formula	symmetry	system	theory	energy relative to the unstrained cell [meV/atom]	uniaxial stress, positive in tension [GPa]
Ta₃Ti₂HfN₆	#25	+1.5% axial strain along [001] at fixed cross-section	CHGNet 0.3.0 (machine-learned potential)	2.132	4.326
WO₃	#221	+2% axial strain along [001] at fixed cross-section	GGA-PBEsol	10.01	11.68